Computed values

low-density amorphous InGaZnO4 (5.53 g/cm³), O atom (bonded to 3 In; to 4 In without the defect; 2.38 Å from the defect) at an O vacancy (charge 0; the missing O was bonded to 3 In and 1 Ga; nearest metals In at 1.7 Å, Ga at 1.8 Å, In at 2.4 Å, In at 2.6 Å and Zn at 3.3 Å) by HSE06 on r2SCAN geometries (remark: such values missed their lab check; a learned potential made the glass) => quadrupole coupling C_Q of ¹⁷O 4.80 MHz
In-Ga-Zn oxide (amorphous, 5:1:6 metal atomic ratio), O atom (bonded to 3 In and 1 Ga; 2.09 Å from the defect) at interstitial H (charge -1; as a hydroxyl; nearest metals Zn at 2.5 Å, In at 2.6 Å, In at 2.6 Å, Ga at 2.7 Å and Zn at 2.9 Å) by r2SCAN (remark: such values missed their lab check; a learned potential made the glass; it may ionize in a larger cell; metals trap two of the electrons, and in HSE06 such forms are almost never as stable as charge +1; the sign means little, as η is near 1) => quadrupole coupling C_Q of ¹⁷O 1.78 MHz, field-gradient asymmetry η 0.95
Ga2O3 with an amorphous structure, O atom (bonded to 3 Ga; 3.37 Å from the defect) at an O vacancy (charge +2; the missing O was bonded to 3 Ga; nearest metals Ga at 2.4 Å, Ga at 2.5 Å, Ga at 2.6 Å, Ga at 3.5 Å and Ga at 3.5 Å) by r2SCAN (remark: such values missed their lab check; a learned potential made the glass; includes a lasting rearrangement of the glass) => quadrupole coupling C_Q of ¹⁷O -6.05 MHz, field-gradient asymmetry η 0.62
amorphous In-Zn oxide (In:Zn = 1:3), O atom (neighbours Zn at 1.99 Å (which has 4 O), Zn at 2.04 Å (5 O), Zn at 2.05 Å (5 O), In at 2.14 Å (5 O); 3.56 Å from the defect) at an O vacancy (charge 0; the missing O was bonded to 2 In and 2 Zn; nearest metals In at 1.7 Å, Zn at 2.3 Å, In at 2.5 Å, Zn at 2.6 Å and Zn at 3.1 Å) by r2SCAN (remark: such values missed their lab check; a learned potential made the glass; it may ionize in a larger cell; includes a lasting rearrangement of the glass) => quadrupole coupling C_Q of ¹⁷O 1.91 MHz, field-gradient asymmetry η 0.54
In-Ga-Zn oxide (amorphous, 10:1:1 metal atomic ratio), O atom (bonded to 4 In; 2.60 Å from the defect) at an O vacancy holding one H (charge -1; as H on metal; the missing O was bonded to 4 In; nearest metals In at 2.2 Å, In at 2.2 Å, In at 2.2 Å, In at 2.3 Å and In at 3.6 Å) by r2SCAN (remark: such values missed their lab check; a learned potential made the glass; it may ionize in a larger cell; metals trap two of the electrons, and in HSE06 such forms are almost never as stable as charge +1) => quadrupole coupling C_Q of ¹⁷O -2.41 MHz, field-gradient asymmetry η 0.30
In-Ga-Zn oxide (amorphous, 2:2:1 metal atomic ratio), O atom (bonded to 3 In and 1 Ga; 2.56 Å from the defect) at interstitial H (charge -1; as a hydroxyl; nearest metals Ga at 2.4 Å, In at 2.6 Å, In at 2.6 Å, In at 2.6 Å and In at 2.9 Å) by LAK on r2SCAN geometries (remark: such values missed their lab check; a learned potential made the glass; it may ionize in a larger cell; metals trap two of the electrons, and in HSE06 such forms are almost never as stable as charge +1) => quadrupole coupling C_Q of ¹⁷O 3.06 MHz
In-Ga-Zn oxide (amorphous, 4:2:3 metal atomic ratio), O atom (bonded to 1 In and 2 Zn; to 2 In and 2 Zn without the defect; 2.51 Å from the defect) at an O vacancy holding one H (charge -1; as H on metal; the missing O was bonded to 1 In, 1 Ga and 1 Zn; nearest metals Zn at 1.8 Å, In at 1.8 Å, In at 2.8 Å, In at 2.9 Å and Ga at 3.1 Å) by r2SCAN (remark: such values missed their lab check; a learned potential made the glass; metals trap two of the electrons, and in HSE06 such forms are almost never as stable as charge +1) => quadrupole coupling C_Q of ¹⁷O -3.26 MHz, field-gradient asymmetry η 0.82
amorphous gallium zinc oxide with an atomic Ga:Zn ratio of 2:1, O atom (bonded to 2 Ga and 1 Zn; 2.82 Å from the defect) at an O vacancy holding one H (charge +1; as H on metal; the missing O was bonded to 3 Ga; nearest metals Ga at 1.8 Å, Ga at 2.0 Å, Ga at 2.3 Å, Ga at 3.3 Å and Zn at 3.4 Å) by LAK on r2SCAN geometries (remark: such values missed their lab check; a learned potential made the glass) => quadrupole coupling C_Q of ¹⁷O 5.57 MHz
In-Ga-Zn oxide (amorphous, 5:1:3 metal atomic ratio), O atom (bonded to 3 In and 1 Zn at 1.86 to 2.23 Å), pristine structure from quench run 1 by HSE06 on r2SCAN geometries (remark: such values missed their lab check; a learned potential made the glass) => quadrupole coupling C_Q of ¹⁷O -1.73 MHz
In-Ga-Zn oxide (amorphous, 2:1:2 metal atomic ratio), O atom (bonded to 1 In and 3 Zn; 3.27 Å from the defect) at an O vacancy (charge 0; the missing O was bonded to 1 In, 1 Ga and 2 Zn; nearest metals Zn at 1.6 Å, Ga at 1.8 Å, Zn at 1.8 Å, In at 2.9 Å and Zn at 3.4 Å) by HSE06 on r2SCAN geometries (remark: such values missed their lab check; a learned potential made the glass) => quadrupole coupling C_Q of ¹⁷O -1.94 MHz
amorphous In-Ga-Zn oxide (In:Ga:Zn = 1:1:2), O atom (bonded to 2 Ga and 1 Zn at 1.84 to 1.95 Å), defect-free, quenched sample 5 by LAK on r2SCAN geometries (remark: such values missed their lab check; a learned potential made the glass) => quadrupole coupling C_Q of ¹⁷O 4.72 MHz
In-Ga-Zn oxide (amorphous, 2:1:1 metal atomic ratio), O atom (bonded to 2 In and 1 Ga; 3.38 Å from the defect) at interstitial H (charge -1; as H on metal; nearest metals In at 1.9 Å, In at 1.9 Å, In at 2.9 Å, Zn at 3.3 Å and Ga at 3.4 Å) by r2SCAN (remark: such values missed their lab check; a learned potential made the glass; usually not the lowest form at this charge) => quadrupole coupling C_Q of ¹⁷O 3.22 MHz, field-gradient asymmetry η 0.49
amorphous In-Ga-Zn oxide (In:Ga:Zn = 1:3:2), O atom (bonded to 1 In, 1 Ga and 1 Zn; 3.00 Å from the defect) at an O vacancy holding one H (charge +1; as H on metal; the missing O was bonded to 2 Ga and 1 Zn; nearest metals Ga at 2.0 Å, Ga at 2.0 Å, Zn at 2.9 Å, Ga at 3.2 Å and Ga at 3.3 Å) by HSE06 on r2SCAN geometries (remark: such values missed their lab check; a learned potential made the glass) => quadrupole coupling C_Q of ¹⁷O 5.22 MHz
amorphous In-Zn oxide (In:Zn = 1:1), O atom (bonded to 2 In and 2 Zn; 3.42 Å from the defect) at an O vacancy holding one H (charge +1; as H on metal; the missing O was bonded to 2 In and 1 Zn; nearest metals Zn at 1.9 Å, In at 1.9 Å, In at 2.1 Å, Zn at 3.4 Å and Zn at 3.5 Å) by r2SCAN (remark: such values missed their lab check; a learned potential made the glass; the sign means little, as η is near 1) => quadrupole coupling C_Q of ¹⁷O 2.72 MHz, field-gradient asymmetry η 0.95
In-Ga-Zn oxide (amorphous, 3:1:1 metal atomic ratio), O atom (bonded to 3 In; 3.21 Å from the defect) at interstitial H (charge -1; as H on metal; nearest metals In at 1.7 Å, In at 2.1 Å, In at 3.1 Å, In at 3.5 Å and Ga at 4.0 Å) by r2SCAN (remark: such values missed their lab check; a learned potential made the glass; usually not the lowest form at this charge; includes a lasting rearrangement of the glass) => quadrupole coupling C_Q of ¹⁷O 5.15 MHz, field-gradient asymmetry η 0.48
amorphous indium gallium oxide with an atomic In:Ga ratio of 1:2, O atom (bonded to 3 Ga; 2.57 Å from the defect) at an O vacancy holding two H (charge 0; as two H on metals; the missing O was bonded to 4 Ga; nearest metals Ga at 1.6 Å, Ga at 2.1 Å, Ga at 2.3 Å, Ga at 2.3 Å and Ga at 3.2 Å) by r2SCAN (remark: such values missed their lab check; a learned potential made the glass) => quadrupole coupling C_Q of ¹⁷O 5.39 MHz, field-gradient asymmetry η 0.69